First-principles data

formula & symmetry & system & method & surface energy per unit area [J/m2] & lab value \\
\hline
Ni$_{3}$Pt & Pmmm & (1 1 0)-oriented surface, Ni$_{3}$Pt-terminated, with Ni$_{3}$Pt beneath & r2SCAN & 1.83 & - \\
Ge$_{2}$O$_{6}$Si & C2/c & (1 0 0)-oriented surface, terminated by half a plane of Ge$_{2}$O$_{2}$, with 2 O beneath & r2SCAN & 1.00 & - \\
AgO$_{5}$TeV & P2$_{1}$/c & (0 0 1)-oriented surface, terminated by half a plane of O, with Te, Ag, O, O, O, V, half a plane of O and 2 O beneath & r2SCAN & 0.51 & - \\
CInZr$_{3}$ & Cmcm & (0 1 0)-oriented surface, terminated by half a plane of In, with 2 Zr beneath & r2SCAN & 1.62 & - \\
Br$_{7}$P & Pnma & (1 1 0)-oriented surface, Br-terminated, with half a plane of Br, Br, P, half a plane of Br, 2 Br and Br beneath & r²SCAN+rVV10 & 0.16 & - \\
InScZr & P6$_{3}$/mmc & (0001)-oriented surface, terminated by half a plane of Zr, with ScIn beneath & r2SCAN & 1.58 & - \\
AsCo$_{3}$O$_{8}$ & C2/m & (2 0 -1)-oriented surface, terminated by half a plane of Co, with 4 O beneath & r²SCAN+U & 1.33 & - \\
Nb3Cl8 & P-3m1 & (0001) surface, ending in 3 Cl over Cl & r²SCAN+rVV10 & 0.13 & - \\
wurtzite ZnTe & P63mc & (11-20) surface, ending in ZnTe over ZnTe & r²SCAN+rVV10 & 0.40 & ZnTe (F-43m): surface energy 0.56 J/m² ((110) face, fracture energy, fracture experiments) \\
Pt$_{5}$Se$_{4}$ & P2$_{1}$/c & (1 0 -1)-oriented surface, Se-terminated, with Pt, Se and Pt beneath & r2SCAN & 0.87 & - \\
Ca$_{2}$Co$_{3}$O$_{8}$ & P-1 & (0 1 0)-oriented surface, O-terminated, with O and Ca beneath & r²SCAN+U & 1.07 & - \\
Al$_{10}$MgO$_{16}$ & R3m & (11-20)-oriented surface, terminated by half a plane of Al$_{4}$O$_{8}$, with MgAl$_{6}$O$_{8}$ beneath & r2SCAN & 2.00 & - \\
AgP$_{2}$ScSe$_{6}$ & P-31c & (0001)-oriented surface, terminated by 3 Se, with P beneath & r²SCAN+rVV10 & 0.14 & - \\
As$_{4}$CdGa$_{4}$Se & R3m & (11-20)-oriented surface, As4CdGa4Se-terminated, with As4CdGa4Se beneath & r2SCAN & 0.60 & - \\
AgMgY & P-62m & (10-10)-oriented surface, Y-terminated, with Ag beneath & r2SCAN & 1.22 & - \\
NdPdSn & Pnma & (0 0 1)-oriented surface, PdSn-terminated, with Nd beneath & r2SCAN & 1.29 & - \\
layered perovskite F$_{4}$K$_{2}$Mn & - & (1 1 0)-oriented surface, terminated by half a plane of F, with K$_{2}$MnF$_{2}$ beneath & r²SCAN+U & 0.42 & - \\
LaRhIn2 & Cmcm & (010) surface, ending in La over 2 In & r2SCAN & 0.94 & - \\
Ba2CoAuN & P4/mmm & (110) surface, ending in half a plane of Ba over CoAuN & r2SCAN & 0.71 & - \\
Rb2Ni(SeO4)2·6H2O & P21/c & (010) surface, ending in O over OH & r²SCAN+U & 0.33 & - \\
AgGaSTe & Cc & (0 1 0)-oriented surface, Ag-terminated, with Te beneath & r²SCAN+rVV10 & 0.45 & - \\
chalcopyrite GeSb$_{2}$Zn & - & (1 0 1)-oriented surface, terminated by half a plane of Sb, with Zn, Sb and Ge beneath & r²SCAN+rVV10 & 0.77 & - \\
beta-Ca2SiO4 & P21/c & (10-1) surface, ending in 2 O over O & r2SCAN & 0.93 & - \\
AuMg$_{4}$Pt$_{3}$ & P4/mmm & (1 0 0)-oriented surface, terminated by half a plane of Mg, with Pt$_{3}$Au beneath & r2SCAN & 1.70 & - \\
high-temperature B$_{3}$Ba$_{3}$O$_{9}$Y & - & (11-20)-oriented surface, BaO-terminated, with Ba beneath & r2SCAN & 0.83 & - \\
CuRh$_{4}$Sc$_{3}$ & R-3m & (11-20)-oriented surface, CuRh4Sc3-terminated, with CuRh4Sc3 beneath & r2SCAN & 1.82 & - \\
Al$_{2}$CaO$_{4}$-II & - & (0 0 1)-oriented surface, O-terminated, with 2 O beneath & r2SCAN & 1.75 & - \\
GaLaZn & P6$_{3}$/mmc & (10-10)-oriented surface, terminated by half a plane of La, with ZnGa beneath & r2SCAN & 1.27 & - \\
K6MnS4 & P63mc & (10-10) surface, ending in K over 2 K & r²SCAN+rVV10 & 0.35 & - \\
O$_{6}$Si$_{2}$Ti & C2/c & (1 0 0)-oriented surface, terminated by half a plane of O, with Si, half a plane of O and O beneath & r2SCAN & 0.80 & - \\
O$_{4}$SiZn$_{2}$-II & - & (1 0 1)-oriented surface, terminated by half a plane of Zn, with Zn and O beneath & r2SCAN & 1.15 & - \\
InLiMgMo$_{3}$O$_{12}$ & P-1 & (0 1 0)-oriented surface, O-terminated, with 2 O and Mo beneath & r2SCAN & 0.76 & - \\